DFT results

| Formula | Space group | Case | Functional | Remark | Result |
|---|---|---|---|---|---|
| rhombohedral InB₆As₇ | R3, No. 146 | - | RPA@r²SCAN | - | E_f -0.03 eV atom⁻¹ |
| tetragonal Ni₂CuIn | P4/mmm, No. 123 | - | PBEsol | - | optical reflectance for 589 nm light 54.50 %; optical constant n at 589 nm 2.294; extinction coefficient κ (λ = 589 nm) 3.052; optical constant n at 193 nm 1.362; extinction coefficient κ (λ = 193 nm) 2.005 |
| triclinic Rb₂BaZn₂S₄ | P1, No. 1 | - | r²SCAN | doubtful | mh* (harmonic average over directions) 0.913 m_e |
| orthorhombic Ba₂PtPdPb₄ | Amm2, No. 38 | - | PBEsol | - | E_f -0.57 eV atom⁻¹ |
| orthorhombic Al₂TaN₃O | Immm, No. 71 | - | HSE06 | - | min. optical phonon freq. at Γ (imag. as negative) -514.0 cm-1 |
| cubic Fe₁₃Ge₃ | Pm-3m, No. 221 | - | MS1 | - | magnetization M 1.73 μB/atom |
| Hf2ZrGe2 | P4/mbm | - | PBEsol | - | cell volume per atom 18.5 Å³ per atom |
| Cu6S3Se2Te | R3m | - | MACE-MPA-0 (machine-learned potential) | - | min. optical phonon freq. at Γ (imag. as negative) 24.51 cm-1 |
| tetragonal CoNi₁₂Au₃ | P4/mmm, No. 123 | at the lattice parameters of CoNi₁₂Cu₃ | PBEsol | - | polycrystalline transverse sound velocity 3.027 km s⁻¹; Debye temperature from elastic wave velocities 461.8 K |
| rhombohedral NiNa₂Mn₂O₆ | R3, No. 146 | - | PET-OMat-S+D3(BJ) (machine-learned potential) | - | bulk modulus 98 GPa |
| Sn3Ge5Pb6 | Cm | - | r²SCAN | - | N(E) within ~0.4 eV of EF 0.153 states/eV per atom |
| tetragonal ZrMnPd₆ | P4/mmm, No. 123 | - | PBEsol | - | calculated electronic band gap 0.00 eV |